First-principles data

r²SCAN gives SrAgZnSi<sub>2</sub> (I-4m2, #119) a volume of 19.6 Å³/atom.

r²SCAN gives MgHfZrZn (P4mm, #99) a volume of 20.2 Å³/atom.

r²SCAN predicts that La<sub>5</sub>NS<sub>4</sub> (R-3m, #166) has a volume of 24.0 Å³/atom.

LDA predicts that CdSn<sub>2</sub>S<sub>3</sub> (Imm2, #44) (remark: doubtful) has a volume of 22.3 Å³/atom.

PBEsol predicts that WCo<sub>8</sub> (I4/mmm, #139) has a volume of 10.8 Å³/atom.

PBEsol gives MnRuCoGa (F-43m, #216) a volume of 12.1 Å³/atom.

r2SCAN+D3(BJ) predicts that Au<sub>2</sub>SnTiTe<sub>4</sub> (Fmm2, #42) has a volume of 32.0 Å³/atom.

PBEsol gives V<sub>2</sub>NiRu<sub>7</sub>Si<sub>6</sub> (Fmm2, #42) a volume of 12.4 Å³/atom.